DFT results

We ran DFT (r2SCAN) on Pb2ZrTiO6 (No. 99) and found that its Pb root mean square displacement (1D RMSD) at 298 K is 0.114 Å, its Zr root mean square displacement (1D RMSD) at 298 K is 0.066 Å, its Ti root mean square displacement (1D RMSD) at 298 K is 0.072 Å and its O root mean square displacement (1D RMSD) at 298 K is 0.102 Å. When Ca2Ru2O7 (Fd-3m) is calculated with DFT (r2SCAN), the Ca root mean square displacement (1D RMSD) at 298 K is 0.090 Å, the Ru root mean square displacement (1D RMSD) at 298 K is 0.054 Å and the O root mean square displacement (1D RMSD) at 298 K is 0.079 Å. When wurtzite BeSe is calculated with DFT (r2SCAN), the Be root mean square displacement (1D RMSD) at 298 K is 0.090 Å and the Se root mean square displacement (1D RMSD) at 298 K is 0.074 Å. We ran r²SCAN+rVV10 on K2MgZr2Se6 (No. 12) and found that its K root mean square displacement (1D RMSD) at 298 K is 0.139 Å, its Mg root mean square displacement (1D RMSD) at 298 K is 0.124 Å, its Zr root mean square displacement (1D RMSD) at 298 K is 0.108 Å and its Se root mean square displacement (1D RMSD) at 298 K is 0.103 Å. When BaLaCuO2(BO3) (P4bm) is calculated with DFT (r2SCAN), the Ba root mean square displacement (1D RMSD) at 298 K is 0.086 Å, the La root mean square displacement (1D RMSD) at 298 K is 0.067 Å, the Cu root mean square displacement (1D RMSD) at 298 K is 0.071 Å, the B root mean square displacement (1D RMSD) at 298 K is 0.076 Å and the O root mean square displacement (1D RMSD) at 298 K is 0.098 Å. When Ho3GaS6 (Cmc21) is calculated with DFT (r2SCAN), the Ho root mean square displacement (1D RMSD) at 298 K is 0.086 Å, the Ga root mean square displacement (1D RMSD) at 298 K is 0.090 Å and the S root mean square displacement (1D RMSD) at 298 K is 0.089 Å. We ran r²SCAN+U on K2VBr2F4 (No. 69) and found that its K root mean square displacement (1D RMSD) at 298 K is 0.164 Å, its V root mean square displacement (1D RMSD) at 298 K is 0.142 Å, its Br root mean square displacement (1D RMSD) at 298 K is 0.165 Å and its F root mean square displacement (1D RMSD) at 298 K is 0.198 Å. We ran DFT (r2SCAN) on Y2Ru2Al (No. 71) and found that its Y root mean square displacement (1D RMSD) at 298 K is 0.091 Å, its Ru root mean square displacement (1D RMSD) at 298 K is 0.098 Å and its Al root mean square displacement (1D RMSD) at 298 K is 0.092 Å. We ran DFT (r2SCAN) on Zr3Al4C6 (No. 166) and found that its Zr root mean square displacement (1D RMSD) at 298 K is 0.051 Å, its Al root mean square displacement (1D RMSD) at 298 K is 0.062 Å and its C root mean square displacement (1D RMSD) at 298 K is 0.061 Å. We ran DFT (r2SCAN) on NaSm2IrO6 (No. 14) and found that its Na root mean square displacement (1D RMSD) at 298 K is 0.086 Å, its Sm root mean square displacement (1D RMSD) at 298 K is 0.076 Å, its Ir root mean square displacement (1D RMSD) at 298 K is 0.059 Å and its O root mean square displacement (1D RMSD) at 298 K is 0.087 Å. We ran DFT (r2SCAN) on ZnCO3 (No. 62) and found that its Zn root mean square displacement (1D RMSD) at 298 K is 0.088 Å, its C root mean square displacement (1D RMSD) at 298 K is 0.077 Å and its O root mean square displacement (1D RMSD) at 298 K is 0.092 Å. When ordered Sr0.2Ca0.8O (No. 12) is calculated with DFT (r2SCAN), the Sr root mean square displacement (1D RMSD) at 298 K is 0.069 Å, the Ca root mean square displacement (1D RMSD) at 298 K is 0.073 Å and the O root mean square displacement (1D RMSD) at 298 K is 0.080 Å. When Ga2TeS2 (No. 109) is calculated with r²SCAN+rVV10, the Ga root mean square displacement (1D RMSD) at 298 K is 0.108 Å, the Te root mean square displacement (1D RMSD) at 298 K is 0.131 Å and the S root mean square displacement (1D RMSD) at 298 K is 0.105 Å. We ran DFT (r2SCAN) on CaSc2S4 (No. 62) and found that its Ca root mean square displacement (1D RMSD) at 298 K is 0.104 Å, its Sc root mean square displacement (1D RMSD) at 298 K is 0.085 Å and its S root mean square displacement (1D RMSD) at 298 K is 0.086 Å. When Rh2(SO4)3 (No. 148) is calculated with DFT (r2SCAN), the Rh root mean square displacement (1D RMSD) at 298 K is 0.065 Å, the S root mean square displacement (1D RMSD) at 298 K is 0.070 Å and the O root mean square displacement (1D RMSD) at 298 K is 0.104 Å. When Bi2Se2S (No. 166) is calculated with r²SCAN+rVV10, the Bi root mean square displacement (1D RMSD) at 298 K is 0.110 Å, the Se root mean square displacement (1D RMSD) at 298 K is 0.108 Å and the S root mean square displacement (1D RMSD) at 298 K is 0.112 Å.